DFT results

Calculations on rhombohedral lanthanum orthoferrite (+1% [11-20] uniaxial strain) with DFT-r2SCAN (remark: doubtful: the cells may differ in a second way, such as a distortion that only some of them made, so their differences needn't come from the stated change) yield a density of states within about 0.2 eV of the Fermi level of 0.155 states/eV per atom, a spin polarisation near the Fermi level of -19.36 % and an energy relative to the unstrained cell of -0.373 meV/atom.

With DFT-PBEsol, we obtain for Na2Se5 in C2/m a shear modulus (Hill average) of 7.59 GPa, a Young's modulus (Hill average) of 20.95 GPa, a Poisson's ratio (Hill average) of 0.380, a longitudinal speed of sound in a polycrystal of 3.011 km/s, a transverse speed of sound in a polycrystal of 1.325 km/s and an elastic Debye temperature of 154.0 K.

Calculations on Mn2PtPdNi4 in Pmm2 with MACE-MPA-0 (machine-learned potential) yield a lowest optical phonon at the zone centre (negative if imaginary) of 103.1 cm⁻¹.

With DFT-r2SCAN, we obtain for WRu4 in I4/m a volume of 14.0 Å³/atom.

Calculations on Mo3Si5C8 in P3m1 with mBEEF yield a formation energy of 0.15 eV/atom.

When In2Te (orthorhombic, Pnnm) is measured, the formation enthalpy is -79.9 kJ/mol (298 K). Calculations on In2Te in Cm with DFT-PBEsol yield a formation energy of -0.13 eV/atom.

With DFT-r2SCAN, we obtain for ZnAl2O4 spinel in Fd-3m (remark: doubtful) a hole mass (harmonic mean over directions) of 0.937 m_e.

With DFT-r2SCAN, we obtain for CaPbTeO6 in P312 a hole mass (harmonic mean over directions) of 4.103 m_e, a shear modulus (Hill average) of 47.30 GPa, a Young's modulus (Hill average) of 122.3 GPa, an elastic constant C11 of 219.7 GPa and an elastic constant C12 of 114.1 GPa.

With HSE03, we obtain for RbSeO2F in P21/m (+0.8% biaxial strain in the (001) plane) a calculated band gap of 4.93 eV.

Calculations on CaPdO3 in P63/mmc (at 4 GPa) with DFT-HSE06 yield a change in volume of -3.619 %.

Calculations on SrZn2InGe in I4mm with DFT-PBEsol yield a volume of 21.4 Å³/atom.

Calculations on CrPd6Zn in P4/mmm (up-up-down spin configuration) with BEEF-vdW yield a largest spin moment on one atom of 2.733 μB.

With revTPSS, we obtain for Y2GaAlN4 in C2/m a calculated smallest direct gap of 1.616 eV.

Calculations on TiPdPb in F-43m with r2SCAN0 yield a volume of 20.0 Å³/atom.

As measured, MgGeO3 (ilmenite, R-3) has a bulk modulus of 195 GPa (diamond-anvil powder XRD). With rev-vdW-DF2, we obtain for magnesium metagermanate in P21/m a bulk modulus of 60 GPa.

Calculations on ZnCdSe4 in P21/c with DFT-PBEsol yield a bulk modulus of 63 GPa.